Simulation summary

We ran r²SCAN on the S_{O}–C_{O} pair in monoclinic hafnium oxide (charge -2, on the O site with 4 Hf at 2.14 to 2.25 Å and the O site with 3 Hf at 2.04 to 2.14 Å) and found that its Bader effective charge of an individual Hf atom at a distance of 3.2 Å from the defect center is 2.53 e, its Bader effective charge of an individual Hf atom at a distance of 3.6 Å from the defect center is 2.49 e, its mean Bader charge on the 2 O atoms in the lower-valued of 2 groups at 3.7 Å from the defect centre is -1.35 e, its q_Bader(O) for one atom 3.7 Å from the defect center (higher of 2 distinct values at this distance) is -1.30 e, its mean Bader charge on the 2 O atoms in the lower-valued of 2 groups at 4.0 Å from the defect centre is -1.35 e and its q_Bader(O) for one atom 4.0 Å from the defect center (higher of 2 distinct values at this distance) is -1.29 e.